First-principles data

* amorphous In-Ga-Zn-O (In:Ga:Zn = 2:1:1), Zn atom (neighbours O at 1.96, 2.02, 2.03 and 2.29 Å; H at 1.84 Å; nearest metal Ga at 2.88 Å; 1.77 Å from the defect) at an O vacancy holding one H (charge +1; as H on metal; the missing O was bonded to 1 In, 2 Ga and 1 Zn; nearest metals Ga at 1.8 Å, Zn at 1.8 Å, In at 2.2 Å, Ga at 2.9 Å and In at 3.7 Å): HSE06 ΔSCF on r2SCAN geometries (remark: not checked against measurements; a learned potential made the glass; without the cell's charged background, about 0.2 eV higher per unit of positive charge) Zn 2p BE shift vs. mean Zn BE of the defect-free film 0.44 eV
* amorphous In-Ga-Zn-O (In:Ga:Zn = 2:1:3), Zn atom (with a share of the trapped electrons; neighbours O at 2.01, 2.04 and 2.14 Å; nearest metal In at 2.67 Å; 4.14 Å from the defect) at an O vacancy holding one H (charge -1; as H on metal; the missing O was bonded to 3 In; nearest metals In at 2.1 Å, In at 2.6 Å, In at 2.6 Å, Ga at 2.6 Å and Ga at 3.1 Å): r2SCAN ΔSCF (remark: not checked against measurements; a learned potential made the glass; the structure isn't a minimum in HSE06; it may ionize in a larger cell; metals trap two of the electrons, and in HSE06 such forms are almost never as stable as charge +1; without the cell's charged background, about 0.2 eV higher per unit of positive charge) Zn 2p BE shift vs. mean Zn BE of the defect-free film -0.35 eV
* amorphous In-Zn oxide (In:Zn = 1:5), Zn atom (neighbours O at 1.91, 1.95 and 1.99 Å; H at 1.71 Å; nearest metal Zn at 2.82 Å; 1.71 Å from the defect) at an O vacancy holding two H (charge 0; as two H on metals; the missing O was bonded to 4 Zn; nearest metals Zn at 1.7 Å, Zn at 2.0 Å, Zn at 2.1 Å, Zn at 2.6 Å and In at 3.1 Å): LAK ΔSCF on r2SCAN geometries (remark: not checked against measurements; a learned potential made the glass) Zn 2p BE shift vs. mean Zn BE of the defect-free film 0.13 eV
* amorphous In-Ga-Zn-O (In:Ga:Zn = 3:1:2), Zn atom (with a share of the trapped electrons; neighbours O at 1.92, 2.08 and 2.21 Å; nearest metal Ga at 2.47 Å; 2.64 Å from the defect) at interstitial H (charge -1; as a hydroxyl; nearest metals Ga at 2.3 Å, Zn at 2.6 Å, In at 2.7 Å, Ga at 2.8 Å and In at 2.8 Å): LAK ΔSCF on r2SCAN geometries (remark: not checked against measurements; a learned potential made the glass; it may ionize in a larger cell; metals trap two of the electrons, and in HSE06 such forms are almost never as stable as charge +1; without the cell's charged background, about 0.2 eV higher per unit of positive charge) Zn 2p BE shift vs. mean Zn BE of the defect-free film -0.26 eV
* amorphous ternary oxide containing indium and zinc in a mole ratio of 5 to 1, Zn atom (with a share of the trapped electrons; neighbours O at 1.94, 1.97 and 2.01 Å; nearest metal In at 2.88 Å; 4.53 Å from the defect) at interstitial H (charge -1; as a hydroxyl; nearest metals Zn at 2.5 Å, In at 2.7 Å, In at 2.9 Å, In at 2.9 Å and In at 3.1 Å): LAK ΔSCF on r2SCAN geometries (remark: not checked against measurements; a learned potential made the glass; it may ionize in a larger cell; metals trap two of the electrons, and in HSE06 such forms are almost never as stable as charge +1; includes a lasting rearrangement of the glass; without the cell's charged background, about 0.2 eV higher per unit of positive charge) Zn 2p BE shift vs. mean Zn BE of the defect-free film -0.29 eV
* amorphous ternary oxide containing gallium and zinc in a mole ratio of 1 to 1, Zn atom (with a share of the trapped electrons; neighbours O at 1.95 and 2.10 Å; nearest metal Zn at 2.48 Å; 1.43 Å from the defect) at an O vacancy (charge 0; the missing O was bonded to 1 Ga and 3 Zn; nearest metals Zn at 1.4 Å, Zn at 1.8 Å, Zn at 2.1 Å, Ga at 2.2 Å and Ga at 3.5 Å): r2SCAN ΔSCF (remark: not checked against measurements; a learned potential made the glass) Zn 2p BE shift vs. mean Zn BE of the defect-free film 0.10 eV
* amorphous HfO₂ on an amorphous InGaZn₄O₇ substrate, Zn atom (bonded to 3 O at 1.99 to 2.06 Å and 1 N at 2.00 Å; bonded to the added N; 7.0 Å into the amorphous InGaZn4O7 from the interface) at N on O's site with added H (charge 0; 6.8 Å into the amorphous InGaZn4O7 from the interface) in a stack: r2SCAN ΔSCF on HSE06 geometries (remark: atoms' shifts narrowly missed their lab check; one small model of the interface) Zn 2p chemical shift from the average binding energy in the bulk-like region of the amorphous InGaZn₄O₇ in the absence of the defect -0.10 eV
* zinc-blende ZnS (F-43m), Ge on Zn's site, charge +2, atom: Zn with 4 S at 2.30 to 2.46 Å, 3.9 Å from the defect: PBEsol ΔSCF on r2SCAN geometries (remark: such values missed their lab check, which had only other elements) Zn 2p XPS chemical shift relative to the defect-free host 0.83 eV